Simulation summary

* MnFe<sub>2</sub>Co<sub>3</sub> [P4/mmm], biaxially strained by +2.4% in the (110) plane, cell otherwise fixed: r²SCAN average nearest-neighbor distance ⟨d<sub>NN</sub>⟩ 2.460 Å, shortest bond length from Co to its first coordination sphere 2.436 Å, distance from Co to its farthest first-shell neighbor 3.095 Å
* Ba2ZrMnO6 [Fm-3m]: HSE (remark: not the ground state) magnetization M 0.30 μ_B/atom
* B2Al2NP3 [C2]: MS1 mean atomic volume 13.3 Å3/atom
* Mn<sub>3</sub>Co<sub>4</sub>Zn [R-3m]: HSE (remark: doubtful) mean atomic volume 13.8 Å3/atom
* ordered Hg<sub>0.25</sub>Zn<sub>0.75</sub>Se [P3m1]: GGA-PBEsol (remark: doubtful: the gap is so narrow that the bands may be inverted) average electron effective mass 0.04 m_e
* LaOH [R-3m]: HSE heat of formation -2.32 eV per atom
* NaCdCl<sub>3</sub> [Pm-3m]: HSE calculated energy gap 3.30 eV
* BaSr2Te3 [P-3m1]: HSE06+BSE BSE refractive index at 589 nm 2.895
* RhAu [I4<sub>1</sub>/amd]: r²SCAN density of states within about 0.2 eV of the Fermi energy 0.720 states/eV per atom, ⟨v<sub>F</sub>⟩ 4.384 10⁵ m/s, spin polarization P close to the Fermi level -52.72 %, largest on-site spin moment 1.048 Bohr magnetons
* B<sub>2</sub>NP [Pmc2<sub>1</sub>]: GGA-PBEsol heat of formation -0.46 eV per atom
* SrCa3Ga2 [P4mm]: GGA-PBEsol ρ<sub>0</sub> × λ (∥ c) 16.49 10⁻¹⁶ Ω m², VRH Poisson's ratio 0.215, longitudinal sound velocity v<sub>l</sub> (polycrystalline) 4.063 km/s, polycrystalline shear wave velocity 2.449 km/s, Debye temperature (elastic) 258.1 K
* anticotunnite Li<sub>2</sub>O, biaxially strained by -1.2% in the (001) plane: HSE06+BSE binding energy of the first direct exciton 0.970 eV, spectral position of the lowest-energy bright exciton 6.702 eV, BSE refractive index at 589 nm 1.803; vs measured: unstrained Li2O (antifluorite (C1), Fm-3m): refractive index = 1.644 (at 589 nm)
* SrAg<sub>2</sub>Au [R3m]: GGA-PBEsol heat of formation -0.31 eV per atom
* LaLuCu<sub>2</sub>O<sub>2</sub>S<sub>2</sub> [P4mm]: GGA-PBEsol mean atomic volume 15.2 Å3/atom
* LaYGaGe [Amm2]: GGA-PBEsol heat of formation -0.79 eV per atom
* FrRuF<sub>6</sub> [R-3]: HISS calculated energy gap 5.02 eV
* ZrPd<sub>3</sub>Si<sub>2</sub> [P6/mmm]: LDA (VWN) density of states within about 0.2 eV of the Fermi energy 1.017 states/eV per atom
* MgZn<sub>2</sub>S<sub>3</sub> [I-4m2], strained +0.75% in shear between [001] and [110]: PBEsol on HSE06 bands+SOC spherically averaged electron mobility μ<sub>n</sub> (300 K) 339.6 cm² V⁻¹ s⁻¹, isotropically averaged hole mobility (T = 300 K) 26.07 cm² V⁻¹ s⁻¹
* Y<sub>3</sub>AlN [Pm-3m]: HISS calculated energy gap 0.00 eV
* SnPtS<sub>2</sub>TeSe [C2/m], +1.2% uniaxial deformation along [010]: HSE06+D3(BJ) calculated energy gap 0.95 eV
* BiSbSeTe<sub>2</sub> [P2/m], uniaxially strained by +1.5% along [010], zero transverse strain: rVV10 lowest zone-center optical phonon frequency (negative if imaginary) 37.55 cm-1
* YRhPt [Imma]: LDA density of states within about 0.2 eV of the Fermi energy 0.832 states/eV per atom
* Sr<sub>5</sub>CaMg<sub>2</sub>Ag<sub>4</sub> [I4/mmm]: rev-vdW-DF2 density of states within about 0.4 eV of the Fermi energy 0.740 states/eV per atom
* Cs<sub>2</sub>OsO<sub>2</sub>F<sub>4</sub> [C2/m]: GGA-PBEsol (remark: doubtful) average electron effective mass 3.77 m_e